{"formula": "Ru(0001), with a quarter layer of O in hcp hollows (2×2)", "case": "surface O atom (bonded to 3 Ru, and to Si of the adsorbate; 0.2 Å above the adsorbate-free surface's top heavy atom) beside intact adsorbed Si2Cl6, coverage 0.99 per nm²", "xc": "PBEsol ΔSCF on r2SCAN+rVV10 geometries", "remark": "its lab check passed, but had no case like this; at best metastable, as a reacted form is lower", "O 1s core-electron binding energy (CEBE) from EF on a scale anchored to one measured line [eV]": 531.00}
{"formula": "an isolated pair of neutral Ti and W atoms", "case": "lowest electronic state found, the interaction energy over the bare nuclei's repulsion", "xc": "scalar-relativistic r2SCAN", "remark": "not checked against measurements; r2SCAN's free Ti atom has a configuration that isn't the lowest in CCSD(T); lacks spin-orbit coupling, which matters here", "φ(r = 1.6 Å)": 0.000104, "φ(r = 1.8 Å)": -0.000142, "φ(r = 2 Å)": -0.000213}
{"formula": "Ga2O3", "sg": "C2/m, no. 12", "case": "β-gallia-type structure, axes b < c < a, β = 104°, in tension along [010], other stresses relaxed", "xc": "r2SCAN meta-GGA", "length of the most stretched Ga–O bond at 0% tensile strain [angstrom]": 2.078, "length of the most stretched Ga–O bond at 1% tensile strain [angstrom]": 2.092, "length of the most stretched Ga–O bond at 2.5% tensile strain [angstrom]": 2.112, "length of the most stretched Ga–O bond at 5% tensile strain [angstrom]": 2.147, "length of the most stretched Ga–O bond at 7.5% tensile strain [angstrom]": 2.188}
{"formula": "reaction of aqueous HF plus H3O⁺ that breaks the Ti–N bond in a TiF3-NH2 cluster representing the oxidized surface of titanium nitride", "case": "3 further explicit waters, etchant at 1 mol/L, its parts already together, a path on which the metal first binds the new group", "xc": "PBE0-D3(BJ)/SMD//B3LYP-D4", "remark": "this method missed its lab check; the metal has fewer neighbors than in many solids, so may react far more easily than its film; the metal may hold too few waters; ωB97M-V's barriers on metals are below measured ones", "Gibbs free energy of activation ΔG‡ at 25 °C for the greatest climb from the reactants or any previously reached minimum [kJ mol⁻¹]": 62.4, "log10 of the Eyring rate constant per bond (s⁻¹) at 25 °C and 1 M preassociated etchant": 1.9}
{"formula": "NbOI2-type phase of monolayer NbOI2", "case": "in a form with the cell's two metals shifted opposite ways, on its own relaxed lattice", "xc": "r2SCAN+rVV10", "remark": "not checked against measurements", "energy relative to the polar phase [meV per 8-atom cell]": 1.69}
{"formula": "native oxide of molybdenum, modeled as amorphous MoO3 with 4.1 OH per nm²", "case": "reaction O-H* + Ru(EtCp)2 → O-Ru(EtCp)* + EtCpH (Ru(EtCp)2 = bis(ethylcyclopentadienyl)ruthenium), 1.46 nm² cell, gas at 10 Pa", "xc": "transition-state theory on optB88-vdW//r2SCAN+rVV10", "remark": "r2SCAN+rVV10 missed its lab check on sticking probabilities; an electron probably moves on adsorption; its electronic state is in doubt; one patch of a glass that a learned potential made; the adsorbed molecule is an ion", "log10 of the net rate per site in s⁻¹ at 150 °C, ignoring competing reactions": -4.5, "log10 of the net rate per site in s⁻¹ at 250 °C, ignoring competing reactions": -0.7, "log10 of the net rate per site in s⁻¹ at 350 °C, ignoring competing reactions": 0.8, "log10 of the net rate per site in s⁻¹ at 450 °C, ignoring competing reactions": 0.7}
{"formula": "clean (110) surface of tungsten", "case": "reaction SiH2I2 → SiH2I* + I* at a full inhibitor layer of (dimethylamino)trimethylsilane (bound by SiMe3(NMe2) → SiC5H14N* + ½ H2; 2.0 per nm²), 1.48 nm² cell", "xc": "r2SCAN+rVV10", "remark": "not checked against measurements; other bonds change too; the inhibitors move aside, over an unknown barrier", "reaction energy to the adsorbed products, relative to the separated reactants [eV]": -4.00}
{"formula": "Si(001)-(2×1):H surface, apart from the reacting sites", "case": "reaction Ge2H6(g) → GeH3* + GeH3* (dissociative adsorption; GeH3 goes to the Ge atom and GeH3 to the Si atom) at neighbouring atoms of two dimers in one row (bare Si and bare Ge), 2.36 nm² cell", "xc": "r2SCAN+rVV10", "ΔZPE‡ (transition state minus adsorbed state) [eV]": -0.01, "zero-point energy correction to the transition-state energy relative to the separated reactants [eV]": 0.00, "zero-point correction to E_ads before reaction [eV]": 0.01, "change in the product's energy relative to the separated reactants on including ZPE [eV]": 0.04}
{"formula": "pristine platinum (111) substrate", "case": "C atom (in C10H9Ru; bonded to 2 C and Ru, and to Pt of the surface) of the adsorbed product of the step RuCp2 → C10H9Ru* + H* (RuCp2 dissociates at a C-H bond of a ring), coverage 0.94 per nm²", "xc": "r2SCAN ΔSCF on r2SCAN+rVV10 geometries", "remark": "its lab check passed, but had no case like this; the program warned about the relaxation's electronic state; the product may have lower forms", "C 1s core-electron binding energy (CEBE) from EF on a scale anchored to one measured line [eV]": 284.26}
{"formula": "two-atom system of uncharged C and Os in free space", "case": "lowest electronic state found, relative to the separate atoms", "xc": "scalar-relativistic LDA", "remark": "not checked against measurements; lacks spin-orbit coupling, which matters here", "E_int at R = 0.8 Å [eV]": 119.7, "E_int at R = 0.9 Å [eV]": 65.20, "E_int at R = 1 Å [eV]": 33.83, "E_int at R = 1.1 Å [eV]": 15.52, "E_int at R = 1.2 Å [eV]": 4.436, "E_int at R = 1.3 Å [eV]": -2.152}
{"formula": "dissociation of gaseous BCl2(OH) into BCl2 and OH", "xc": "CCSD(T)//ωB97X-D3(BJ)", "remark": "not checked against measurements", "bond dissociation energy (BDE) at 0 K [eV]": 6.29}
{"formula": "MeCHO adsorbed on TiN(111), with a full layer of O in the places of the next N", "case": "coverage 1.08 per nm², intact", "xc": "r2SCAN+rVV10", "remark": "an idealized termination; a bond of the surface opens", "substrate deformation energy E_def,sub [eV]": 1.49, "deformation energy of the adsorbate [eV]": 0.19, "interaction energy of the deformed adsorbate and surface [eV]": -2.32, "nonlocal dispersion contribution to the adsorption energy [eV]": -0.12}
{"formula": "Ir thermal ALD on the Ir(111) surface with Ir(acac)3 as the precursor and HCOOH as the co-reactant", "case": "doses: 10 Pa for 2 s then 100 Pa for 10 s, with 5 s purges, acac: acetylacetonate", "xc": "a mean-field microkinetic model on optB88-vdW//rev-vdW-DF2 (worse than guessing on published processes)", "remark": "this model missed its lab check; the model has no sink for the precursor's carbon, so any that stays limits growth; no growth of Ir, with solid C favoured; that may be false, as this functional puts deposition too far uphill", "net areal density of Ir atoms added per cycle at 100 °C [atoms/nm²]": 0.00, "net areal density of Ir atoms added per cycle at 200 °C [atoms/nm²]": 0.015}
{"formula": "amorphous SiO2 surface with 4.1 OH groups per nm²", "case": "band of the bend of CH bonded to two C and Hf (mixed with the C-C stretch of CH bonded to two C and Hf; the 2nd highest in wavenumber of 5 such; 2 modes per cell) at the reacting site before the step O-H* + O-Hf(C5H5)(NMe2)2* → (O)2Hf(C5H5)(NMe2)* + HNMe2 (earlier: HfCp(NMe2)3 binds at O-H and loses NMe2 as HNMe2), 1.5 nm² cell", "xc": "DFT (PBEsol)", "remark": "not checked against measurements; one small patch, and a learned potential made the glass; rough, from few k-points", "in-plane IR intensity per cell (x + y) [km/mol]": 1.8}
{"formula": "oxygen vacancy near the Al2O3/GaN(0001) interface", "case": "2.7 Å into the amorphous Al2O3 from interface 1, the Ga face, (0001), of GaN against Al2O3, total charge 0, reaction: the O vacancy + H2 → 2 H on its cations", "xc": "HISS", "remark": "one path at one site in one model; not checked against measurements", "saddle-point energy relative to the neutral site and H2 at infinite separation [eV]": 0.88, "ΔEFS vs. neutral site + H2(g) [eV]": -0.94}
{"formula": "AlMe2(OiPr) adsorbed on β-Si3N4(0001) with 6.0 NH2 and 6.0 NH per nm²", "case": "coverage 0.67 per nm², intact", "xc": "r2SCAN+rVV10", "remark": "not checked against measurements; counts from the monomer, though the vapour can be largely dimers", "adsorption energy, negative when adsorption is favourable [eV]": -1.84}
{"formula": "hydrogen–vacancy complex (one H in V_O) in amorphous InGaZnO4 quenched at a rate of 270 K ps⁻¹", "case": "22 sampled sites that can trap electrons, Fermi level at the conduction band minimum", "xc": "HSE06 (relaxed in HSE06)", "remark": "a learned potential made the glass; not checked against measurements", "proportion of sites with equilibrium charge state +1 [%]": 86, "proportion of sites with equilibrium charge state -1 [%]": 9, "proportion of sites with equilibrium charge state 0 [%]": 5}
{"formula": "SiC", "sg": "P6_3mc, no. 186", "case": "slip by 1/3[-1100] on the (0001) plane, 4H polytype, in the glide set, under 2% compressive biaxial strain in the plane", "xc": "r2SCAN meta-GGA", "length of the slip vector, b [angstrom]": 1.741}
{"formula": "monoclinic ZrO2", "sg": "P21/c", "case": "Li on Zr's site, net spin 1 μB at charge -2 and 0 μB at charge -3", "xc": "r2SCAN meta-GGA", "remark": "one charge is never the lowest (negative U); from an extrapolated curve; such values missed their lab check", "lattice relaxation energy in charge state -2, starting from the relaxed structure of charge state -3 [eV]": 0.80, "Huang–Rhys factor S for relaxation in charge state -2 from the geometry of charge state -3": 18}
{"formula": "C2H4* dissociation to 2 CH2* on the Si termination of NiSi2(111)", "xc": "r2SCAN+rVV10//rev-vdW-DF2", "remark": "not checked against measurements", "reaction energy relative to isolated adsorbed species, without coadsorbate interactions [eV]": 0.96}
{"formula": "gas-phase reaction TaCl4(NHMe) → TaHCl4 + HN=CH2", "xc": "ωB97M(2)//PBE0-D3(BJ)", "remark": "not checked against measurements", "enthalpy of reaction at 298 K [kJ mol⁻¹]": 223.3}
{"formula": "wurtzite GaN", "sg": "P63mc", "case": "Cd on Ga's site next to interstitial H, charge 0, Cs symmetry, local vibrational mode: the 4th highest of 4, mostly of atoms other than the defect's H, in a phonon gap", "xc": "r2SCAN meta-GGA", "normalized kinetic energy distribution (KED) weight in the mode for a neighboring N atom 1.02 Å away from the defect's H": 0.80, "KE(defect H)/KE(mode)": 0.05}
{"formula": "InAl7N8", "sg": "Cm", "case": "Ni on Al's site, an ordered alloy, on the 2a site with 4 N neighbours at a mean 1.91 Å", "xc": "HSE06 hybrid DFT", "shortest Ni–N bond length, q = +1 [angstrom]": 1.89, "magnitude of the Ni displacement from its lattice site for defect charge +1 [angstrom]": 0.02, "shortest Ni–N bond length, q = 0 [angstrom]": 1.93, "magnitude of the Ni displacement from its lattice site for defect charge 0 [angstrom]": 0.01, "shortest Ni–N bond length, q = -1 [angstrom]": 2.02, "magnitude of the Ni displacement from its lattice site for defect charge -1 [angstrom]": 0.03}
{"formula": "bare AlN(10-10)", "case": "O atom (bonded to H and C, and to Al of the surface) of intact adsorbed EtOH, coverage 1.08 per nm²", "xc": "r2SCAN ΔSCF on r2SCAN+rVV10 geometries", "remark": "not checked against measurements; at best metastable, as a reacted form is lower", "core-level O 1s binding-energy shift (relative to O bonded to H and C in gaseous EtOH) [eV]": 0.89, "initial-state part of the O 1s shift (relative to O bonded to H and C in gaseous EtOH) [eV]": 2.74, "final-state (screening) part of the O 1s shift (relative to O bonded to H and C in gaseous EtOH) [eV]": -1.85}